compound  symmetry  theory  net magnetic moment [μB per atom]
CaZn2As2  P-3m1  r2SCAN+rVV10  0.00
RbBa2Br5  P21/c  HSEsol  0.00
H₆Sr₂Zn  Fm3̄m  DFT (r2SCAN)  0.00
Hf₂Te₆Tl  Amm2  r2SCAN+rVV10  0.00